First-principles data

PBEsol on r²SCAN+rVV10 geometries run on unsupported 8-cation-layer Hf0.5Zr0.5O2 (011) slab cleaved from the antipolar Pbca phase, indices defined for lattice constants 10.0, 5.2, 5.1 Å, hafnium and zirconium occupying alternate planes, double-sided adsorption with 6 H2O per side in a 73 Å² cell (remark: not checked against measurements) finished: relative energy ΔE taking the bulk m-phase (P21/c) and isolated H2O at 0 K as zero = -23.9 meV per cation, energy of the parent bulk crystal relative to the bulk monoclinic (P21/c) phase = 40.9 meV per cation
PBEsol on r²SCAN+rVV10 geometries run on unsupported 8-cation-layer HfO2 (210) slab cleaved from the antipolar Pbca phase, H2O adsorbed on both surfaces at 6 per 73 Å² each, indexed to lattice parameters 10.0, 5.2 and 5.0 Å (remark: not checked against measurements) finished: relative energy ΔE taking the bulk m-phase (P21/c) and isolated H2O at 0 K as zero = -72.4 meV per cation, energy of the parent bulk crystal relative to the bulk monoclinic (P21/c) phase = 42.3 meV per cation